First-principles data

Ge$_3$C [P$\bar{4}$m2, tetragonal], (110) plane strained biaxially by -1.2% | GFN1-xTB (tight binding) | density of states within about 0.2 eV of the Fermi level 0.011 states/eV per atom | energy relative to the unstrained cell 2.541 meV/atom | mean in-plane stress, positive in tension -1.955 GPa
IrRhAl$_2$ [P4/mmm, tetragonal], (001) plane strained biaxially by +2% | r2SCAN | strain normal to the (001) plane -1.487 %
magnesium orthogermanate (Mg$_2$GeO$_4$) [P$\bar{3}$m1, trigonal] | rigid-ion Morse (force field) | bulk modulus 108 GPa; vs experiment: Mg2GeO4 (phase not stated): bulk modulus = 179 GPa
ordered W$_{0.5}$Mo$_{0.5}$SSe, atomically thin sheet, isotropic in-plane strain of +3.2% | GFN1-xTB (tight binding) | lowest optical phonon at the zone centre (negative if imaginary) 55.11 cm⁻¹
ordered Ta$_{0.5}$Nb$_{0.5}$N [Imm2, orthorhombic] | SevenNet-l3i5+D3(BJ) (machine-learned potential) | lowest optical phonon at the zone centre (negative if imaginary) 129.3 cm⁻¹
Sr$_3$HfMn$_2$O$_9$ [P4/mmm, tetragonal], using the Sr$_3$HfTi$_2$O$_9$ cell parameters | PBE (remark: doubtful) | density of states within about 0.4 eV of the Fermi level 0.226 states/eV per atom | spin polarisation near the Fermi level 55.59 %
Li$_2$TaVO$_6$ [R$\bar{3}$, rhombohedral] | PBE | formation energy -2.43 eV per atom
Ga$_4$GeTe$_7$ [P$\bar{3}$m1, trigonal] | r2SCAN+rVV10 | volume 27.3 Å³ per atom
ordered Si$_{0.5}$Ge$_{0.5}$ [P6$_3$/mmc, hexagonal] | GFN1-xTB (tight binding) | volume 18.6 Å³ per atom
ZrGeSi$_2$O$_8$ [C2, monoclinic] | PW91 | calculated smallest direct gap 4.460 eV
LaSc [P4/mmm, tetragonal] | optB88-vdW (remark: without LO-TO splitting) | highest zone-center phonon 149 cm⁻¹
titanium(IV) sulfide (TiS$_2$) [P$\bar{3}$m1, trigonal], +3% equibiaxial strain in (0001), other strain components zero | LDA (remark: without LO-TO splitting) | highest zone-center phonon 361 cm⁻¹
ordered Mg$_{0.8}$Zn$_{0.2}$O [R$\bar{3}$m, rhombohedral] | PBE | elastic Debye temperature 748.7 K
CoNiSi$_4$ [R$\bar{3}$m, rhombohedral], +0.75% strain applied along the [0001] axis | PET-OMAD-S (machine-learned potential) | volume 12.7 Å³ per atom
K$_2$TlIn [F$\bar{4}$3m, cubic], -0.8% strain applied along the [110] axis | PET-MAD-S 1.6 (machine-learned potential) | volume 32.2 Å³ per atom
CoNi$_2$Si$_6$ [Immm, orthorhombic], (001) plane strained biaxially by -0.75% | RPBE (remark: doubtful: it includes the strain energy of another functional's geometry) | energy relative to the unstrained cell 8.528 meV/atom